Simulation summary

With PBEsol, we obtain for cubic BaFeO3 (uniaxial ε_[111] = +2.4%, ε⊥ = 0) an electronic density of states near the Fermi level (within about 0.2 eV) of 0.233 states/eV per atom, a degree of spin polarisation around EF of -17.78 %, a maximum spin magnetic moment on a single atom of 2.869 μB, an energy relative to the unstrained structure of 6.221 meV per atom and a stress along the uniaxial loading direction (positive for tension) of 7.191 GPa.

Calculations on ZrIrGa5 (space group P4/mmm) ((001)-plane biaxial strain: +1%) with v2-sregTM yield an electronic density of states near the Fermi level (within about 0.2 eV) of 0.392 states/eV per atom.

Calculations on HfFeBC (space group P4/nmm) ((001) biaxial strain, ε∥ = +4.5%, ε⊥ = 0) with r2SCAN (remark: not the ground state) yield an electronic density of states near the Fermi level (within about 0.2 eV) of 0.490 states/eV per atom, a degree of spin polarisation around EF of -18.90 % and a maximum spin magnetic moment on a single atom of 2.160 μB.

With r2SCAN+SOC, we obtain for Pt5AgSi (space group P4/mmm) an electronic density of states near the Fermi level (within about 0.2 eV) of 0.678 states/eV per atom.

Calculations on Sc2FeZn4Ge2 (space group I4/mmm) (in the Sc2FeAl4Ge2 lattice) with PBEsol+SOC yield an electronic density of states near the Fermi level (within about 0.2 eV) of 0.570 states/eV per atom, a maximum spin magnetic moment on a single atom of 2.200 μB and a maximum absolute m_orb over all atomic sites of 0.078 μB.

Calculations on LaMnSb2 (space group P4/nmm) with EV93 yield an electronic density of states near the Fermi level (within about 0.2 eV) of 0.811 states/eV per atom and a maximum spin magnetic moment on a single atom of 3.729 μB.

Calculations on Nb3Au2 (space group I4/mmm) ((001)-plane biaxial strain: +0.5%) with TM yield an electronic density of states near the Fermi level (within about 0.2 eV) of 0.673 states/eV per atom.

Calculations on Mn2CoSi (space group F-43m) with LDA (remark: doubtful) yield an electronic density of states near the Fermi level (within about 0.2 eV) of 0.858 states/eV per atom, an average Fermi velocity of 1.248 10⁵ m/s, a degree of spin polarisation around EF of 92.62 % and a maximum spin magnetic moment on a single atom of 2.673 μB.

With TM, we obtain for RhNiP (space group P4/nmm) an electronic density of states near the Fermi level (within about 0.2 eV) of 0.130 states/eV per atom.

With HSE06, we obtain for Ni3Pt4Cu (space group P4/mmm) an electronic density of states near the Fermi level (within about 0.2 eV) of 0.337 states/eV per atom, a degree of spin polarisation around EF of -29.89 % and a maximum spin magnetic moment on a single atom of 1.340 μB.

Calculations on AuNi2InSb (space group P3m1) with r2SCAN yield an electronic density of states near the Fermi level (within about 0.2 eV) of 0.383 states/eV per atom, an isotropic shear modulus μ (Hill approximation) of 43.40 GPa, a Young's modulus (Voigt–Reuss–Hill average) of 116.7 GPa, a single-crystal elastic constant C11 of 189.0 GPa, a single-crystal elastic constant C12 of 115.9 GPa and a single-crystal elastic constant C13 of 81.62 GPa.

Calculations on Te3Se4 (space group C2/m) with PBEsol+D3 yield an electronic density of states near the Fermi level (within about 0.2 eV) of 0.129 states/eV per atom.

With vdW-DF-C09, we obtain for Hg4SnS5 (space group R-3m) (on the lattice of Pb4SnS5) an electronic density of states near the Fermi level (within about 0.2 eV) of 0.279 states/eV per atom.

With LDA, we obtain for PbSi4C4Sn (space group Cm) (in the GeSi4C4Sn lattice) an electronic density of states near the Fermi level (within about 0.2 eV) of 0.154 states/eV per atom.

Calculations on WVSe4 (space group Cmm2) with r2SCAN+rVV10 yield an electronic density of states near the Fermi level (within about 0.2 eV) of 0.482 states/eV per atom.

Calculations on SrCa4Ag5 (space group P4/mmm) ((001)-plane biaxial strain: +0.5%) with PBEsol yield an electronic density of states near the Fermi level (within about 0.2 eV) of 0.688 states/eV per atom, an energy relative to the unstrained structure of 0.289 meV per atom and a ⟨σ∥⟩ (tension positive) of 0.392 GPa.